Relaxed structures from a DFT study of these cases:
- an O vacancy with added H near the interface of HfO2/SiO2 on Si(001) (model 2)
- an O vacancy near the interface of HfO2/SiO2 on Si(001) (model 2)

They can include metastable forms and reference structures, such as a clean host or a free molecule. Learned potentials proposed many of the starting structures, and made any amorphous part.

A periodic cell (H5Hf33O129Si122, charge +1), relaxed in r2SCAN:
289
Lattice="10.8885 0 0 0 10.8885 0 -0.2638 -0.329 39.0348" pbc="T T T"
O 7.949 7.992 0.194
O 2.739 8.073 0.25
O 2.663 2.581 0.348
Si 9.021 9.183 0.544
Si 7.353 1.633 0.62
Si 1.651 6.895 0.572
Si 1.569 1.428 0.72
Si 8.969 3.446 0.703
Si 6.835 6.886 0.663
Si 3.843 9.196 0.722
Si 3.745 3.719 0.783
Si 10.775 8.026 1.717
Si 5.462 2.528 1.841
Si 10.766 2.539 1.943
Si 8.023 5.243 1.894
Si 2.667 10.733 2.024
Si 8.089 10.767 2.03
Si 2.614 5.318 2.054
Si 5.364 8.039 2.067
Si 9.457 6.645 3.184
Si 1.214 9.343 3.246
Si 4.087 1.21 3.298
Si 1.2 3.948 3.329
Si 6.691 3.924 3.31
Si 9.514 1.158 3.377
Si 4.017 6.637 3.389
Si 6.693 9.442 3.386
Si 2.658 2.58 4.62
Si 2.597 8.016 4.65
Si 8.107 8.01 4.614
Si 8.094 2.563 4.653
Si 5.36 5.259 4.715
Si 10.753 5.32 4.667
Si 10.838 10.684 4.712
Si 5.34 10.759 4.753
Si 1.321 1.199 6.009
Si 9.421 3.938 6.037
Si 1.257 6.654 6.022
Si 6.74 6.654 6.008
Si 9.44 9.348 6.043
Si 3.951 9.367 6.046
Si 6.735 1.231 6.051
Si 3.983 3.918 6.055
Si 5.374 2.577 7.412
Si 10.828 2.564 7.356
Si 2.618 5.298 7.387
Si 8.066 5.3 7.401
Si 5.346 7.995 7.37
Si 10.802 7.999 7.402
Si 2.627 10.737 7.42
Si 8.076 10.733 7.389
Si 4.018 1.201 8.749
Si 9.45 1.219 8.727
Si 1.282 3.923 8.747
Si 6.704 9.359 8.732
Si 6.717 3.953 8.788
Si 3.981 6.648 8.763
Si 9.435 6.649 8.755
Si 1.255 9.366 8.773
Si 2.675 2.575 10.095
Si 8.134 2.604 10.117
Si 5.321 5.286 10.148
Si 10.787 5.276 10.094
Si 2.633 8.022 10.141
Si 8.068 8.011 10.105
Si 5.36 10.717 10.099
Si 10.746 10.714 10.104
Si 1.268 1.196 11.361
Si 6.756 1.205 11.395
Si 4.006 3.898 11.544
Si 9.489 3.962 11.543
Si 1.225 6.634 11.455
Si 6.7 6.668 11.468
Si 4.007 9.39 11.503
Si 9.36 9.391 11.514
Si 0.035 2.538 12.803
Si 5.475 2.497 12.832
Si 2.577 5.295 12.832
Si 10.749 8.004 12.824
Si 2.579 10.779 12.771
Si 8.005 -0.094 12.881
Si 8.019 5.301 12.869
Si 5.403 8.046 12.864
Si 3.977 1.213 14.125
Si 9.509 1.237 14.138
Si 4.017 6.626 14.107
Si 1.251 9.372 14.119
Si 9.171 6.869 14.204
Si 1.408 3.798 14.285
Si 6.798 3.863 14.296
Si 6.594 9.513 14.331
H 10.049 5.819 15.005
Si 3.445 3.091 15.446
Si 4.982 4.91 15.354
Si 2.728 8.076 15.384
Si 10.649 10.569 15.46
Si 8.558 2.813 15.596
Si 4.773 10.464 15.618
Si 10.502 4.37 15.66
Si 8.222 8.552 15.706
O 3.755 9.218 16.004
O 9.5 9.518 16.011
O 1.869 7.153 16.436
H 0.411 0.298 16.648
H 5.24 5.27 16.777
O 5.008 0.352 17.035
O 8.241 2.082 17.023
O 3.824 2.702 17.011
O 0.175 5.048 17.009
O 7.528 8.345 17.173
Si 1.069 6.297 17.553
Si 4.668 1.671 17.938
O -0.009 7.289 18.214
O 7.61 -0.135 18.421
Si 7.671 1.507 18.45
O 6.132 2.082 18.533
O 2.145 5.581 18.524
Si 7.577 9.14 18.609
O 3.864 7.454 19.04
O 3.629 1.522 19.19
O 8.91 8.646 19.379
O 4.131 9.98 19.399
O 6.309 8.585 19.478
O 8.656 2.033 19.608
Si 10.33 7.889 19.615
Si 3.068 6.194 19.701
Si 4.73 8.558 19.861
O 4.201 5.205 20.249
Si 3.628 0.338 20.269
O 0.583 8.768 20.272
O 10.463 3.833 20.58
O 9.93 6.603 20.58
O 6.801 5.808 20.798
Si 9.661 2.427 20.861
O 2.006 6.566 20.893
O 2.213 -0.1 20.962
O 10.74 1.18 21.039
Si 5.423 5.136 21.313
O 4.243 8.368 21.41
O 4.584 0.677 21.507
O 5.558 3.581 21.691
Hf 1.942 8.512 21.74
O 6.992 10.471 21.708
Hf 8.269 6.693 21.772
Hf 0.266 5.257 21.86
Si 1.019 0.558 21.961
O 8.77 2.478 22.219
O 9.123 8.638 22.217
Si 5.712 0.222 22.527
O 6.842 7.977 22.668
Si 7.736 9.374 22.662
O 0.671 10.017 22.7
O 5.088 5.789 22.815
O 9.238 5.444 22.877
O 1.684 1.575 22.976
O 0.577 7.372 22.98
O 0.032 3.694 23.056
O 2.054 5.047 23.138
O 6.116 1.496 23.456
O 2.934 8.209 23.533
Hf 5.431 3.508 23.635
Hf 4.939 7.73 23.654
O 5.422 9.989 23.695
Hf 9.154 3.358 23.959
O 8.203 10.1 24.032
Hf 1.65 3.212 24.145
Hf 10.369 8.893 24.071
O 3.701 2.79 24.32
O 7.22 4.001 24.283
Hf 1.966 6.586 24.491
O 8.952 7.749 25.001
Hf 6.727 0.38 25.231
O -0.099 2.435 25.23
O 3.827 6.552 25.189
O 8.291 1.872 25.28
O 0.648 5.238 25.345
O 6.161 7.505 25.309
O 0.106 10.281 25.437
O 0.664 7.849 25.63
O 5.228 4.345 25.868
O 9.109 4.496 25.939
O 5.851 1.932 26.133
Hf 9.979 6.355 26.138
O 2.08 3.377 26.159
Hf 9.829 0.848 26.299
Hf 3.931 2.681 26.437
Hf 7.185 3.594 26.406
O 5.746 10.017 26.45
Hf 7.483 8.547 26.504
O 8.245 10.468 26.531
Hf 5.171 6.255 26.769
Hf 0.25 3.724 27.044
O 3.322 0.885 27.194
Hf 1.245 9.47 27.187
O 3.115 8.717 27.288
O 6.859 5.228 27.537
O 8.954 7.535 27.509
O 9.741 2.345 27.693
O 0.063 0.066 27.901
O -0.133 5.574 27.875
O 6.227 7.752 27.878
Hf 4.532 10.06 28.145
O 3.822 6.099 28.244
O 7.247 2.784 28.304
O 3.873 3.374 28.342
O 1.133 2.697 28.527
O 0.759 8.065 28.507
O 6.474 10.06 29.101
Hf 2.843 1.715 29.155
Hf 2.735 7.608 29.246
O 2.362 10.22 29.174
Hf 9.932 7.126 29.314
O 4.649 0.818 29.374
Hf 10.488 1.383 29.457
Hf 7.177 4.478 29.531
O 8.614 0.718 29.615
Hf 6.619 1.254 29.566
O 8.893 5.425 29.741
O 4.422 8.566 29.675
Hf 6.372 8.071 29.941
Hf 4.113 4.656 30.008
O 5.91 5.979 30
O 8.515 8.372 30.11
O 5.677 3.154 30.271
O 1.434 1.235 30.519
O 2.699 5.953 30.51
O 2.912 3.163 30.823
O 10.493 10.416 30.791
O 10.472 2.844 31.044
O -0.159 6.444 31.017
O 1.865 8.204 31.049
Hf 1.625 10.174 31.181
Hf 8.516 10.28 31.237
O 7.855 3.804 31.38
O 7.037 1.09 31.503
Hf 9.703 4.716 31.578
O 6.75 9.206 31.684
Hf 1.368 2.701 32.029
O 3.376 10.409 32.044
O 4.937 4.687 32.146
Hf 1.566 6.521 32.245
Hf 6.163 2.841 32.327
O 0.814 4.576 32.484
O 5.426 7.375 32.544
O 1.111 0.708 32.914
O 4.74 1.575 32.928
Si 4.76 5.98 33.138
Si 6.18 8.706 33.127
O 8.858 10.325 33.211
Si 4.191 0.114 33.295
O 9.013 5.394 33.285
O 3.202 6.257 33.351
O 0.597 7.614 33.581
O 5.263 9.868 33.77
O 6.608 3.329 34.18
O 7.406 8.41 34.155
Si 1.659 0.9 34.425
O 1.587 2.601 34.377
O 5.627 5.764 34.477
O 3.143 0.322 34.56
Si 8.552 9.521 34.581
Si 9.256 5.155 34.85
O 10.196 3.816 34.999
Si 0.052 7.651 35.084
Si 6.423 4.551 35.195
O 9.917 8.903 35.221
Si 0.809 3.564 35.517
O 10.065 6.364 35.523
O 0.741 0.39 35.641
O 1.649 4.899 35.745
O 7.893 5.002 35.697
O 7.901 10.39 35.809
O 1.349 7.553 36.096
O 5.506 4.259 36.497
Si 1.942 6.172 36.723
O 0.74 2.666 36.862
O 3.559 6.187 36.919
Si 0.225 1.131 36.995
O 9.513 1.092 37.1
Si 8.344 -0.02 37.281
Si 4.693 5.188 37.53
O 7.112 0.673 38.109
O 1.161 5.882 38.138
O 8.987 9.65 38.168
O 0.847 0.454 38.321
H 9.085 3.511 38.356
O 5.758 6.066 38.38
O 3.938 4.122 38.462
H 4.212 9.462 38.552

A periodic cell (H5Hf33O129Si122, net moment 1 μB), relaxed in r2SCAN:
289
Lattice="10.8885 0 0 0 10.8885 0 -0.2638 -0.329 39.0348" pbc="T T T"
O 7.977 7.992 0.201
O 2.771 8.07 0.264
O 2.696 2.582 0.356
Si 7.383 1.637 0.646
Si 1.677 6.898 0.602
Si 9.049 9.184 0.561
Si 1.603 1.43 0.735
Si 9.004 3.446 0.727
Si 6.862 6.887 0.676
Si 3.874 9.193 0.745
Si 3.771 3.722 0.807
Si 10.805 8.032 1.741
Si 5.493 2.534 1.862
Si 8.055 5.246 1.911
Si 10.802 2.537 1.964
Si 2.701 10.734 2.041
Si 8.122 10.766 2.05
Si 2.644 5.319 2.081
Si 5.397 8.038 2.088
Si 9.49 6.646 3.207
Si 4.122 1.21 3.318
Si 6.728 3.926 3.332
Si 1.25 9.346 3.269
Si 9.551 1.155 3.399
Si 1.235 3.946 3.356
Si 4.053 6.636 3.414
Si 6.729 9.44 3.408
Si 2.697 2.581 4.646
Si 8.145 8.011 4.64
Si 8.133 2.563 4.674
Si 5.4 5.26 4.74
Si 10.789 5.322 4.69
Si 2.636 8.018 4.673
Si -0.012 10.685 4.737
Si 5.379 10.761 4.774
Si 1.363 1.2 6.034
Si 1.299 6.653 6.046
Si 6.781 6.652 6.037
Si 6.777 1.23 6.075
Si 4.027 3.916 6.081
Si 9.459 3.939 6.059
Si 9.483 9.346 6.068
Si 3.993 9.368 6.069
Si -0.017 2.571 7.377
Si 5.421 2.578 7.44
Si 2.666 5.3 7.414
Si 8.107 5.297 7.431
Si -0.043 7.995 7.428
Si 5.389 7.997 7.396
Si 2.671 10.738 7.444
Si 8.123 10.734 7.415
Si 9.499 1.226 8.748
Si 4.064 1.201 8.774
Si 1.327 3.928 8.772
Si 6.761 3.951 8.825
Si 4.032 6.648 8.794
Si 9.482 6.642 8.785
Si 1.302 9.364 8.794
Si 6.754 9.355 8.759
Si 2.724 2.582 10.117
Si 8.192 2.609 10.149
Si -0.053 5.273 10.13
Si 8.117 8.005 10.136
Si 5.41 10.716 10.121
Si 10.796 10.717 10.118
Si 5.377 5.294 10.192
Si 2.676 8.016 10.166
Si 1.321 1.198 11.375
Si 6.812 1.2 11.415
Si 1.264 6.644 11.492
Si 6.786 6.649 11.524
Si 4.064 9.378 11.519
Si 9.423 9.385 11.528
Si 4.04 3.909 11.578
Si 9.547 3.956 11.59
Si 2.639 -0.108 12.772
Si 0.095 2.522 12.836
Si 5.541 2.518 12.839
Si 2.587 5.289 12.88
Si 5.457 8.032 12.886
Si 10.772 7.992 12.865
Si 8.062 10.774 12.892
Si 8.145 5.326 12.957
Si 4.052 1.212 14.112
Si 4.056 6.619 14.125
Si 1.296 9.386 14.104
Si 9.544 1.228 14.153
Si 1.428 3.787 14.348
Si 6.874 3.865 14.309
Si 9.355 6.801 14.34
Si 6.67 9.482 14.35
Si 3.491 3.087 15.416
Si 5.041 4.895 15.351
Si 2.78 8.113 15.367
Si 10.692 10.56 15.469
Si 8.594 2.798 15.625
Si 4.849 10.469 15.602
Si 8.316 8.494 15.706
O 3.824 9.235 15.99
O 9.543 9.521 16.045
Si 10.703 3.919 16.058
O 1.921 7.271 16.474
H 0.471 0.274 16.655
H 5.285 5.25 16.78
O -0.033 5.37 16.805
O 5.043 0.354 17.033
O 8.152 1.965 16.984
O 3.832 2.703 17.002
H 0.324 2.885 17.015
O 7.585 8.309 17.179
Si 0.982 6.42 17.466
Si 4.662 1.667 17.923
O -0.017 7.463 18.188
Si 7.634 1.46 18.435
O 1.983 5.596 18.469
O 7.579 10.706 18.474
O 6.107 2.058 18.583
Si 7.532 9.095 18.603
O 3.79 7.405 18.992
O 3.593 1.496 19.158
O 6.227 8.546 19.43
O 4.036 9.932 19.352
O 8.795 8.566 19.491
O 8.64 2.006 19.58
Si 2.962 6.156 19.628
Si 10.292 7.919 19.611
Si 4.652 8.515 19.802
Si 3.594 0.31 20.225
O 4.088 5.161 20.202
O 0.5 8.807 20.328
O 9.939 6.576 20.521
O 10.453 3.783 20.578
O 6.706 5.793 20.726
Si 9.636 2.378 20.83
O 1.939 6.556 20.854
O 2.196 -0.117 20.968
O 10.712 1.132 21.022
Si 5.333 5.111 21.244
O 4.584 0.638 21.441
O 4.178 8.331 21.363
O 5.498 3.559 21.639
Hf 8.212 6.698 21.628
Hf 1.922 8.491 21.707
O 6.991 10.462 21.741
Hf 0.213 5.249 21.813
Si 0.995 0.534 21.951
O 8.756 2.427 22.2
O 9.085 8.625 22.262
Si 5.67 0.195 22.508
O 6.785 7.934 22.601
Si 7.674 9.326 22.687
O 0.664 10.006 22.721
O 9.138 5.445 22.756
O 5.02 5.75 22.766
O 1.634 1.586 22.951
O 0.546 7.339 22.965
O -0.034 3.743 23.084
O 2.022 5.025 23.111
O 6.035 1.475 23.453
O 2.894 8.182 23.509
Hf 5.38 3.531 23.582
Hf 4.895 7.714 23.61
O 5.335 9.948 23.646
Hf 9.091 3.329 23.928
Hf 10.364 8.84 24.038
Hf 1.596 3.207 24.129
O 8.047 9.989 24.119
O 3.665 2.817 24.308
O 7.168 3.98 24.256
Hf 1.944 6.553 24.462
O 8.939 7.699 24.975
Hf 6.664 0.391 25.232
O -0.147 2.412 25.212
O 3.8 6.542 25.169
O 8.249 1.855 25.264
O 6.125 7.515 25.261
O 0.638 5.214 25.351
O 0.036 10.239 25.431
O 0.647 7.818 25.611
O 5.202 4.373 25.853
O 9.07 4.486 25.906
O 5.812 1.952 26.146
O 2.032 3.335 26.148
Hf 9.962 6.332 26.129
Hf 9.794 0.831 26.294
Hf 3.912 2.741 26.411
Hf 7.148 3.603 26.387
Hf 7.505 8.557 26.41
O 5.687 10.035 26.432
O 8.196 10.49 26.561
Hf 5.156 6.295 26.748
Hf 0.211 3.702 27.029
O 3.094 8.777 27.225
Hf 1.196 9.422 27.16
O 3.331 0.964 27.256
O 6.83 5.235 27.525
O 8.957 7.554 27.477
O 9.722 2.323 27.69
O 6.27 7.774 27.818
O 0.069 0.06 27.887
O 10.697 5.536 27.869
Hf 4.485 10.12 28.128
O 3.824 6.197 28.249
O 7.228 2.795 28.292
O 3.867 3.493 28.318
O 1.108 2.726 28.535
O 0.739 8.003 28.472
O 6.461 10.119 29.063
Hf 2.889 1.879 29.171
O 2.318 10.039 29.197
Hf 9.919 7.118 29.296
Hf 2.716 7.714 29.271
O 4.603 0.833 29.435
Hf 10.509 1.375 29.45
Hf 7.162 4.491 29.512
O 8.61 0.764 29.646
Hf 6.6 1.271 29.567
O 4.457 8.607 29.642
O 8.868 5.437 29.746
Hf 6.409 8.129 29.856
Hf 4.128 4.779 30.001
O 5.931 6.035 29.986
O 8.548 8.427 30.07
O 5.645 3.198 30.254
O 1.503 1.246 30.492
O 2.713 6.035 30.527
O 2.898 3.272 30.809
O 10.5 10.472 30.8
O 10.49 2.836 31.044
O -0.167 6.428 31.003
O 1.809 8.219 31.09
Hf 1.632 10.188 31.19
Hf 8.521 10.311 31.247
O 7.844 3.793 31.359
O 6.993 1.101 31.508
Hf 9.694 4.705 31.57
O 6.777 9.18 31.663
Hf 1.384 2.721 32.025
O 4.949 4.755 32.134
O 3.384 10.378 32.059
Hf 6.131 2.878 32.308
Hf 1.545 6.523 32.26
O 0.798 4.577 32.492
O 5.35 7.444 32.622
O 1.133 0.739 32.914
O 4.656 1.64 32.861
Si 6.182 8.749 33.122
Si 4.738 6.016 33.167
O 8.857 10.348 33.22
Si 4.194 0.156 33.273
O 9.009 5.37 33.282
O 3.169 6.23 33.378
O 0.575 7.604 33.597
O 5.334 9.98 33.74
O 6.563 3.328 34.172
O 7.402 8.436 34.155
Si 1.679 0.926 34.429
O 1.602 2.623 34.384
O 5.619 5.771 34.49
O 3.167 0.35 34.557
Si 8.55 9.539 34.593
Si 9.251 5.145 34.852
O 10.204 3.818 35.011
Si 0.038 7.649 35.102
Si 6.404 4.547 35.199
O 9.914 8.912 35.227
Si 0.818 3.575 35.531
O 10.037 6.367 35.527
O 0.768 0.403 35.643
O 7.885 4.975 35.687
O 1.645 4.914 35.763
O 7.909 10.402 35.826
O 1.334 7.553 36.113
O 5.498 4.262 36.507
Si 1.947 6.181 36.748
O 0.757 2.671 36.871
O 3.566 6.196 36.931
Si 0.251 1.133 37.007
O 9.54 1.087 37.104
Si 8.366 -0.018 37.301
Si 4.702 5.201 37.55
O 7.141 0.681 38.128
O 1.175 5.889 38.163
O 9.011 9.649 38.178
O 0.88 0.46 38.329
H 9.118 3.502 38.377
O 5.781 6.074 38.385
O 3.951 4.139 38.485
H 4.242 9.454 38.571

A periodic cell (H5Hf33O129Si122, charge +1), relaxed in r2SCAN:
289
Lattice="10.8885 0 0 0 10.8885 0 -0.2638 -0.329 39.0348" pbc="T T T"
O 7.945 7.978 0.192
O 2.734 8.057 0.249
O 2.659 2.566 0.347
Si 9.016 9.169 0.548
Si 7.347 1.619 0.627
Si 1.644 6.881 0.578
Si 1.567 1.414 0.723
Si 8.964 3.43 0.71
Si 6.833 6.872 0.669
Si 3.838 9.179 0.726
Si 3.741 3.704 0.785
Si 10.769 8.011 1.723
Si 5.455 2.513 1.846
Si 10.761 2.521 1.946
Si 8.019 5.227 1.9
Si 2.662 10.716 2.026
Si 8.083 10.75 2.034
Si 2.61 5.302 2.056
Si 5.359 8.022 2.071
Si 9.453 6.626 3.191
Si 4.082 1.192 3.302
Si 1.197 3.93 3.332
Si 6.686 3.907 3.315
Si 1.21 9.326 3.251
Si 9.509 1.14 3.381
Si 4.012 6.619 3.392
Si 6.688 9.424 3.39
Si 2.651 2.562 4.624
Si 8.102 7.991 4.619
Si 8.089 2.544 4.656
Si 5.354 5.24 4.719
Si 10.75 5.299 4.673
Si 2.593 7.997 4.654
Si 10.832 10.665 4.716
Si 5.335 10.74 4.757
Si 1.316 1.179 6.013
Si 9.418 3.916 6.041
Si 1.254 6.635 6.027
Si 6.736 6.633 6.013
Si 3.948 9.347 6.05
Si 9.436 9.327 6.047
Si 6.731 1.21 6.054
Si 3.977 3.898 6.058
Si 10.819 2.538 7.363
Si 5.368 2.557 7.412
Si 2.614 5.278 7.392
Si 8.064 5.279 7.403
Si 5.341 7.973 7.374
Si 10.797 7.978 7.406
Si 2.62 10.715 7.422
Si 8.071 10.71 7.393
Si 4.011 1.18 8.747
Si 9.445 1.188 8.738
Si 1.27 3.906 8.748
Si 6.702 9.335 8.738
Si 6.715 3.929 8.786
Si 3.978 6.627 8.769
Si 9.429 6.63 8.762
Si 1.249 9.346 8.777
Si 2.664 2.555 10.088
Si 8.125 2.578 10.117
Si 5.331 5.267 10.147
Si 10.776 5.255 10.102
Si 2.623 7.997 10.143
Si 8.068 7.993 10.117
Si 5.352 10.694 10.096
Si 10.736 10.676 10.121
Si 1.262 1.173 11.359
Si 6.755 1.168 11.395
Si 4.006 3.877 11.523
Si 9.47 3.935 11.545
Si 1.216 6.615 11.462
Si 6.711 6.639 11.479
Si 4.005 9.363 11.498
Si 9.374 9.336 11.551
Si 0.031 2.524 12.796
Si 5.45 2.463 12.809
Si 2.576 5.261 12.807
Si 2.571 10.752 12.76
Si 8.049 5.305 12.898
Si 10.723 7.92 12.883
Si 5.401 8.022 12.858
Si 8.002 10.758 12.885
Si 3.947 1.205 14.115
Si 9.494 1.227 14.138
Si 3.987 6.622 14.088
Si 1.234 9.355 14.102
Si 1.332 3.855 14.27
Si 6.728 3.863 14.253
Si 6.614 9.456 14.333
Si 9.325 6.648 14.387
Si 4.932 4.905 15.34
Si 8.629 2.998 15.412
Si 3.374 3.101 15.414
Si 10.387 4.786 15.425
Si 2.721 8.09 15.375
Si 10.631 10.543 15.453
Si 4.789 10.449 15.584
Si 8.256 8.447 15.681
O 3.767 9.216 15.991
O 9.49 9.48 15.991
O 1.886 7.203 16.472
H 0.376 0.264 16.658
H 5.217 5.239 16.765
O 0.138 5.125 16.904
O 5.028 0.336 17.015
O 3.796 2.684 16.975
O 8.529 2.293 17.188
O 7.544 8.317 17.168
Si 1.039 6.319 17.525
H 9.312 2.658 17.636
Si 4.667 1.669 17.874
O -0.025 7.312 18.221
O 7.637 -0.126 18.366
O 6.177 2.114 18.399
Si 7.662 1.484 18.524
O 2.094 5.578 18.517
Si 7.576 9.123 18.578
O 3.855 7.437 19.018
O 3.701 1.541 19.182
O 6.284 8.631 19.447
O 8.893 8.665 19.399
O 4.075 9.972 19.367
Si 10.321 7.906 19.618
O 8.641 2.011 19.672
Si 3.043 6.186 19.676
Si 4.703 8.562 19.829
Si 3.631 0.346 20.247
O 4.179 5.205 20.244
O 0.57 8.787 20.285
O 10.427 3.84 20.578
O 9.922 6.615 20.584
O 6.787 5.823 20.795
O 2.208 -0.056 20.945
Si 9.66 2.438 20.932
O 1.993 6.57 20.881
O 10.734 1.193 21.082
Si 5.406 5.149 21.305
O 4.228 8.379 21.384
O 4.599 0.658 21.483
O 5.555 3.593 21.684
Hf 1.947 8.511 21.729
O 7.004 10.48 21.708
Hf 8.263 6.699 21.774
Hf 0.263 5.276 21.866
Si 1.035 0.568 21.979
O 9.127 8.642 22.227
O 8.745 2.486 22.261
Si 5.714 0.219 22.523
O 6.842 7.986 22.665
Si 7.74 9.381 22.666
O 0.695 10.022 22.706
O 5.079 5.799 22.809
O 9.242 5.457 22.885
O 1.697 1.582 22.996
O 0.032 3.688 23.037
O 0.578 7.374 22.976
O 2.046 5.059 23.133
O 6.104 1.498 23.451
O 2.937 8.211 23.525
Hf 5.435 3.515 23.631
Hf 4.94 7.736 23.657
O 5.421 9.987 23.687
Hf 9.165 3.389 23.99
O 8.201 10.112 24.035
Hf 1.65 3.231 24.149
Hf 10.376 8.902 24.075
O 3.699 2.815 24.319
O 7.219 4.013 24.285
Hf 1.967 6.597 24.491
O 8.956 7.765 25.005
Hf 6.73 0.394 25.232
O -0.1 2.455 25.235
O 3.827 6.563 25.189
O 8.291 1.889 25.289
O 0.639 5.243 25.332
O 6.162 7.516 25.309
O 0.106 10.292 25.442
O 0.668 7.857 25.625
O 5.225 4.358 25.872
O 9.103 4.515 25.946
O 5.846 1.946 26.124
Hf 9.982 6.371 26.143
O 2.079 3.395 26.162
Hf 9.83 0.86 26.306
Hf 3.929 2.695 26.438
Hf 7.176 3.607 26.411
O 5.748 10.031 26.446
Hf 7.483 8.559 26.508
O 8.246 10.482 26.534
Hf 5.169 6.268 26.773
Hf 0.252 3.737 27.054
O 3.32 0.897 27.193
Hf 1.253 9.489 27.198
O 3.12 8.724 27.287
O 6.855 5.241 27.541
O 8.951 7.543 27.513
O 9.743 2.359 27.698
O 0.065 0.083 27.905
O -0.124 5.588 27.874
O 6.222 7.767 27.878
Hf 4.535 10.067 28.146
O 3.821 6.109 28.246
O 7.244 2.793 28.302
O 3.874 3.384 28.343
O 1.135 2.711 28.533
O 0.757 8.076 28.505
O 6.475 10.07 29.099
Hf 2.846 1.727 29.158
Hf 2.734 7.618 29.249
O 2.358 10.222 29.169
Hf 9.931 7.138 29.321
O 4.648 0.825 29.375
Hf 10.488 1.394 29.464
Hf 7.179 4.487 29.534
O 8.614 0.73 29.616
Hf 6.619 1.263 29.568
O 8.897 5.432 29.738
O 4.422 8.575 29.678
Hf 6.371 8.079 29.947
Hf 4.114 4.666 30.013
O 5.913 5.989 30
O 8.515 8.381 30.114
O 5.678 3.161 30.27
O 1.438 1.242 30.52
O 2.7 5.963 30.511
O 2.913 3.171 30.824
O 10.492 10.428 30.791
O -0.159 6.453 31.02
O 10.473 2.848 31.051
O 1.862 8.213 31.05
Hf 1.624 10.182 31.187
Hf 8.515 10.292 31.244
O 7.857 3.81 31.377
O 7.039 1.097 31.504
Hf 9.705 4.723 31.581
O 6.749 9.218 31.683
Hf 1.371 2.707 32.035
O 3.379 10.415 32.041
O 4.938 4.695 32.144
Hf 6.162 2.849 32.329
Hf 1.567 6.529 32.25
O 0.817 4.583 32.482
O 5.431 7.382 32.536
O 1.112 0.709 32.913
O 4.74 1.581 32.924
Si 4.764 5.989 33.137
Si 6.182 8.713 33.127
O 8.858 10.33 33.214
Si 4.191 0.12 33.294
O 9.012 5.397 33.284
O 3.207 6.268 33.348
O 0.599 7.618 33.585
O 5.263 9.874 33.769
O 7.409 8.413 34.149
O 6.607 3.338 34.177
Si 1.656 0.902 34.426
O 1.582 2.602 34.374
O 5.632 5.773 34.473
O 3.143 0.328 34.557
Si 8.552 9.523 34.586
Si 9.254 5.157 34.852
O 10.194 3.817 34.995
Si 0.054 7.653 35.09
Si 6.42 4.557 35.197
O 9.919 8.905 35.221
Si 0.804 3.564 35.52
O 10.063 6.366 35.521
O 0.74 0.388 35.639
O 1.644 4.898 35.744
O 7.891 5.004 35.697
O 7.897 10.385 35.812
O 1.349 7.549 36.101
O 5.498 4.258 36.49
Si 1.939 6.166 36.732
O 0.734 2.66 36.86
O 3.555 6.178 36.925
Si 0.222 1.124 36.998
O 9.51 1.081 37.098
Si 8.341 -0.03 37.288
Si 4.688 5.178 37.537
O 7.109 0.663 38.112
O 1.152 5.872 38.139
O 8.984 9.637 38.17
O 0.846 0.445 38.319
H 9.077 3.493 38.361
O 5.757 6.05 38.383
O 3.935 4.104 38.459
H 4.206 9.445 38.555
